At the r2SCAN+rVV10 level, a SiO2(100) (P4_12_12)/cubic FeCo(110) stack (remark: this method missed its lab check) shows a zero-frequency relative permittivity of the film in the normal direction of 4.11.

According to r2SCAN+rVV10, Fm-3m MgO(100) on P42/mnm RuO2(100) (remark: this method missed its lab check) has a zero-frequency relative permittivity of the film in the normal direction of 9.81.

At the r2SCAN+rVV10 level, a cubic ZnGa2O4(100)/face-centered cubic Pd(100) stack (remark: this method missed its lab check) shows a zero-frequency relative permittivity of the film in the normal direction of 10.5.

At the r2SCAN+rVV10 level, a cubic ZrO2(111) (distorted by relaxation)/face-centered cubic Rh(111) stack (remark: it rests on a soft mode; this method missed its lab check) shows a zero-frequency relative permittivity of the film in the normal direction of 35.8.

At the r2SCAN+rVV10 level, a rhombohedral Al2O3(01-12)/cubic TaN(100) stack (remark: this method missed its lab check) shows a zero-frequency relative permittivity of the film in the normal direction of 9.91.

At the r2SCAN+rVV10 level, a tetragonal LaOCl(001)/body-centered cubic W(100) stack (remark: this method missed its lab check) shows a zero-frequency relative permittivity of the film in the normal direction of 10.5.

At the r2SCAN+rVV10 level, a triclinic HfZrO4(001)/body-centered cubic Mo(100) stack (remark: this method missed its lab check) shows a zero-frequency relative permittivity of the film in the normal direction of 15.4.

At the r2SCAN+rVV10 level, R-3c Ga2O3(0001) on Pm-3m RuAl(111), which rearranged (remark: carriers leaked into the film; this method missed its lab check) shows a zero-frequency relative permittivity of the film in the normal direction of 18.3.

According to r2SCAN+rVV10, a cubic C(111)/body-centered cubic W(111) stack (remark: this method missed its lab check) has a zero-frequency relative permittivity of the film in the normal direction of 5.88.

According to r2SCAN+rVV10, a tetragonal Zr3GeO8(001)/body-centered cubic Mo(100) stack (remark: this method missed its lab check) has a zero-frequency relative permittivity of the film in the normal direction of 15.7.

According to r2SCAN+rVV10, P4/nmm LaOCl(001) on P63/mmc Co(10-10) (remark: this method missed its lab check) has a zero-frequency relative permittivity of the film in the normal direction of 10.5.

According to r2SCAN+rVV10, an α-CaF2(111)/fcc Cu(111) stack (remark: this method missed its lab check) has a zero-frequency relative permittivity of the film in the normal direction of 6.91.